Calculated properties

| formula | symmetry | case | functional | remark | result |
|---|---|---|---|---|---|
| interstitial H defect in the near-interface region of model 2 of the SiO2/Si(001) stack | - | on the a-SiO2 side, 3.9 Å from interface 1, bonds to H: 1 at charge +1, 1 at charge -1 | r2SCAN | one site in one model; its rebonding leaves an atom further out short of a bond; the defect moves or rebonds away from this site; the same calculation in HSE06 missed its lab check | defect level (0/-1) above EV of silicon 0.67 eV |
| diamond cubic Si | Fd-3m | C–F defect pair (C_{Si}–F_{i}), total magnetic moment 1 μB for q = 0 and 0 μB for q = -1, metastable configuration at q = -1 | DD-r2SCAN | one charge is never the lowest (negative U); one charge would lose its carrier to a band; such barriers missed their lab check, and real ones can be far lower | classical electron capture barrier at charge 0 from the configuration coordinate diagram 0.09 eV |
| β-Ga2O3 | C2/m | Ca–Li defect pair (Ca_{Ga}–Li_{Ga}), charge 0, spin 1/2, on the Ga site with 4 O at a mean 1.84 Å and the Ga site with 6 O at a mean 2.00 Å, about C1 symmetry, nucleus: O with 3 Ga at 1.84 to 1.94 Å, 2.57 Å from the atom with the most spin | r2SCAN on HSE06 geometries | in a test radical the isotropic part was over 25% off the all-electron value | ¹⁷O A_iso -4.94 MHz; ¹⁷O dipolar hyperfine coupling T (A∥ = a_iso + 2T) -3.03 MHz |
| gaseous VCp(OH) | - | name: (cyclopentadienyl)(hydroxo)vanadium | binary-encounter-Bethe (BEB) theory on Hartree-Fock orbitals with an ωB97M-V threshold | not checked against measurements | electron-impact ionization rate constant (Maxwellian EEDF, Te = 2 eV) 6.6e-16 m³/s; electron-impact ionization rate constant (Maxwellian EEDF, Te = 3 eV) 4.2e-15 m³/s; electron-impact ionization rate constant (Maxwellian EEDF, Te = 5 eV) 2.4e-14 m³/s; electron-impact ionization rate constant (Maxwellian EEDF, Te = 10 eV) 1.1e-13 m³/s |
| Ga on Al's site near the interface of amorphous Al2O3 on amorphous In3GaZn2O8 | - | 1.7 Å into the amorphous Al2O3 from interface 1, at a site bonded to 4 O | r2SCAN | one site in one model; shallow levels aren't counted | stable charge state q for any EF in the a-In3GaZn2O8 gap 0.00 e |
| monoclinic HfO2 | - | La–Ta defect pair (La_{Hf}–Ta_{Hf}), charge +1, spin 1/2, about C1 symmetry, nucleus: La with 7 O at 2.29 to 2.42 Å, part of the defect, 2.35 Å from the atom with the most spin | DD-PBE0 on HSE06 geometries | - | ∫(ρ↑ − ρ↓) dV over the atom's Voronoi cell 0.024 electrons |
| intragranular diffusion of B in bulk Rh | - | - | PBEsol | the same calculation in r2SCAN missed its lab check | E(substitutional B) − E(most stable B state there) 1.35 eV; excess energy of B on an interstitial site over the most favorable B configuration there 0.00 eV |
| wurtzite-type GaN with calcium substituted on 25% and niobium on 12.5% of the cation sites | - | zero stress, single Ga30Ca12Nb6N48 SQS, monodomain state | PBEsol | the same calculation in r2SCAN+rVV10 missed its lab check; functionals disagree widely | piezoelectric tensor component d33 7.7 pm/V; effective piezoelectric coefficient d33,f of a clamped film along c 2.82 pm/V |
| (0001) face of beta-Si3N4 carrying 6.0 OH and 6.0 NH groups per square nanometer | - | etch step (*N)2(*NH)Si(OH) + HF(g) + NH3(g) → (*N)2SiF(OH)···*NH2 + NH3(g) (HF adding across the Si-N back bond (to *NH), with NH3 as the proton's relay), cell area 1.50 nm² | transition-state theory on HSE06-D3(BJ)//r2SCAN+rVV10 | r2SCAN+rVV10 missed its lab check on barriers; a higher saddle may lie on the way; a lower path may exist; a proton is already shared or passed in the adsorbed state; the products lie above the transition state; the saddle covers only a later part of the step; the surface is metastable, as it has a lower form | base-10 logarithm of the first-order rate constant in s⁻¹ for reaction of the adsorbed reactant at 25 °C -15.5; base-10 logarithm of the first-order rate constant in s⁻¹ for reaction of the adsorbed reactant at 250 °C -3.2; base-10 logarithm of the first-order rate constant in s⁻¹ for reaction of the adsorbed reactant at 600 °C 3.3 |
| corundum (Al2O3) | - | Nb-on-Al substitution, charge 0, spin 1, about C3 symmetry, nucleus: O with 3 Al at 1.82 to 1.97 Å and 1 Nb at 2.04 Å, 2.04 Å from the atom with the most spin, mean of 3 alike | HSE06 | - | ¹⁷O HFC principal value Aii (lowest in magnitude) 1.22 MHz; ¹⁷O A-tensor eigenvalue of intermediate magnitude -2.42 MHz; largest-magnitude principal value of the ¹⁷O hyperfine tensor 5.68 MHz; core correction A1c to the ¹⁷O Fermi-contact hyperfine coupling 2.09 MHz |
| α-cristobalite SiO2(101) surface with 4.9 single silanol groups per nm² | - | band of the symmetric C-H stretch of CH3 bonded to Si (3 modes per cell) at the reacting site before the step O-SiMe3* + InMe3 → O-InMe2* + SiMe4 (earlier: SiMe3(NMe2) binds at O-H and loses NMe2 as HNMe2), 1.6 nm² surface cell | PBEsol | not checked against measurements | IIR per cell (E ⊥ surface) 1.6 km/mol |
| interstitial H in amorphous In-Ga-Zn oxide (In:Ga:Zn = 5:1:6) | - | mean over samples, Fermi level at the conduction band minimum, against ½H2 | DD-PBE0 | a learned potential made the glass; the activation energy is too high, to judge by measurements | ΔEf(min) + ΔEm(long-range) for charge state +1 0.24 eV |
| product complex of the gas-phase protolysis Al(CH3CH(CH3)O)(CH3)2 + CH3CH2OH → Al(CH3CH2O)(CH3)2 + CH3CH(CH3)OH | - | in the singlet electronic state | ωB97X-D3(BJ) | - | entropy with respect to the infinitely separated reactants (298 K, 1 bar) -188.3 J/(mol K); Hirshfeld group charge Q of the atoms originating from the first reactant 0.10 e |
| amorphous In-Ga-Zn oxide (In:Ga:Zn = 3:2:1) | - | In atom (bonded to 6 O at 2.08 to 2.35 Å), defect-free, quenched sample 3 | LAK on r2SCAN geometries | such values missed their lab check, which had only other elements; a learned potential made the glass | nuclear quadrupole interaction constant C_Q(¹¹⁵In) -237 MHz |
| dissociation of adsorbed CH3OH into CH3O* and H* on Ru(0001) bearing 1.3 2,3-dimethyl-1,3-butadiene per nm² | - | 1.59 nm² cell, dmbd: 2,3-dimethylbutadiene | harmonic transition-state theory on rev-vdW-DF2 | this method missed its lab check on clean surfaces' barriers | base-10 logarithm of the forward reaction rate constant in s⁻¹ at 200 °C 9.0; base-10 logarithm of the forward reaction rate constant in s⁻¹ at 300 °C 9.6; base-10 logarithm of the forward reaction rate constant in s⁻¹ at 400 °C 10.1; lg(k_rev/s⁻¹) at 300 °C, site-normalised, unit coverages 3.2 |
| gallium zinc oxide (amorphous, 2 Ga per 1 Zn) | - | O atom (neighbours Ga at 1.81 Å (which has 4 O), Zn at 1.93 Å (4 O), Ga at 1.93 Å (5 O); 3.43 Å from the defect) at an O vacancy (charge +2; the missing O was bonded to 2 Ga and 1 Zn; nearest metals Ga at 1.9 Å, Ga at 2.0 Å, Zn at 2.0 Å, Zn at 3.2 Å and Ga at 3.3 Å) | HSE06 ΔSCF on r2SCAN geometries | not checked against measurements; a learned potential made the glass; includes a lasting rearrangement of the glass; without the cell's charged background, about 0.2 eV higher per unit of positive charge | ΔEB(O 1s) with respect to the pristine-film O average -0.46 eV |
| reactant complex of the gas-phase abstraction Sc(Me-amd)3 + H → Sc(CH3NC(CH3)NCH2)(Me-amd)2 + H2 | - | doublet; Me-amd: N,N'-dimethylacetamidinate | r2SCAN-D4//ωB97X-D3(BJ) | not checked against measurements | enthalpy at 298 K with respect to the infinitely separated reactants -13.0 kJ mol⁻¹ |
| C at the Si site near the interface of nitrided SiO2 over 4H-SiC(11-20) | - | 0.9 Å into the 4H-SiC from interface 1, at a site bonded to 1 C + 2 N + 1 O | HSE06 | one site in one model; one charge is only metastable; this method missed its lab check | ε(+2/+1) − E_VBM, 4H-SiC -0.43 eV; E_CBM − ε(+2/+1) in 4H-SiC 3.56 eV; (+2/+1) charge transition level above the a-SiO2 VBM 2.11 eV; separation between the amorphous SiO2 conduction-band edge and the +2/+1 trap level, EC − Et 5.37 eV; ε(0/-1) − E_VBM, 4H-SiC 3.42 eV; E_CBM − ε(0/-1) in 4H-SiC -0.28 eV |
| W(110)/a-SiO2/W(110) (+1.8 O/nm²) | - | O atom (bonded to 1 Si at 1.64 Å and 2 W at 2.07 to 2.20 Å; 2.5 Å from the defect's centre; 1.6 Å into the amorphous SiO2 from the electrode's outer plane) at a W vacancy (in the electrode's outer plane) in a stack | PBEsol ΔSCF on r2SCAN geometries | atoms' shifts narrowly missed their lab check; one small model of the interface; the stack has a lower, rebuilt form; the shift's zero is unsure by a few tenths of an eV | O 1s core-level shift relative to the mean binding energy 3 to 5.5 Å from the metal in defect-free amorphous SiO2 -1.04 eV; initial-state contribution to the O 1s core-level shift relative to the average line 3 to 5.5 Å from the metal in defect-free amorphous SiO2 0.45 eV; core-hole screening contribution to the O 1s binding energy shift, referenced to the average over sites 3–5.5 Å from the metal in defect-free a-SiO2 -1.49 eV |
| hydrogenated amorphous SiCN with 21 atomic percent hydrogen (simulated as Si46N32C26H28) | - | one CH4 molecule, at one cell's bottleneck, in a ring of 10 Si, 6 C and 4 N atoms, centred 1.82 Å from the nearest atom of the undisturbed glass, closest contact H to H 1.73 Å, at the transition state | r2SCAN+rVV10 | the glass is a bond-switching model; for the intact gas, which may also react with the glass | maximum guest harmonic frequency in the frozen-host approximation 3210 cm⁻¹; 2nd highest harmonic vibrational wavenumber of the guest in the rigid glass 3180 cm⁻¹; 3rd highest harmonic frequency of the guest (host atoms fixed) 3120 cm⁻¹; harmonic wavenumber ν̃ of the 4th highest guest mode in a rigid glass matrix 3010 cm⁻¹; harmonic wavenumber ν̃ of the 5th highest guest mode in a rigid glass matrix 1560 cm⁻¹; harmonic wavenumber ν̃ of the 6th highest guest mode in a rigid glass matrix 1540 cm⁻¹ |
| gaseous TeCl(NHtBu) | - | name: (tert-butylamido)chlorotellurium | binary-encounter-Bethe (BEB) theory on Hartree-Fock orbitals with an ωB97M-V threshold | not checked against measurements | total electron impact ionisation cross-section at 10 eV 0.555 Å²; total electron impact ionisation cross-section at 12 eV 1.30 Å²; total electron impact ionisation cross-section at 15 eV 3.35 Å²; total electron impact ionisation cross-section at 20 eV 7.92 Å²; total electron impact ionisation cross-section at 30 eV 14.4 Å²; total electron impact ionisation cross-section at 50 eV 19.5 Å² |
| amorphous Ga-Zn oxide (Ga:Zn = 1:1) | - | O atom (bonded to 2 Ga and 1 Zn; 3.02 Å from the defect) at an O vacancy holding two H (charge 0; as two H on metals; the missing O was bonded to 2 Ga and 1 Zn; nearest metals Ga at 1.7 Å, Ga at 2.0 Å, Zn at 2.4 Å, Zn at 3.0 Å and Zn at 3.3 Å) | LAK on r2SCAN geometries | such values missed their lab check; a learned potential made the glass; the sign means little, as η is near 1 | ¹⁷O C_Q -2.98 MHz |
| Mg at the coherent interface of Ir(111) with Ru(0001) | - | one solute atom per 0.77 nm², matched at 1:1 surface cells, rotated by 0°, Ru strained by 0.5% and 0.5% | RPBE | the same calculation in r2SCAN missed its lab check; an idealized interface, with no sites tried inside the Ru; the conductor would break within itself first | ΔW_sep per solute atom (Rice-Wang), solute on the Ir fracture surface, negative for embrittlement -0.67 eV |
| hexagonal La2O3 | P-3m1 | Al on La's site next to N on O's site, charge +2, at a 4-fold site of O, C1 symmetry, local vibrational mode: the 3rd highest of 5, mainly a stretch of O-Al | PBEsol at r2SCAN's lattice | its lab check passed, but had no case like this | wave number within the harmonic approximation 663 cm⁻¹ |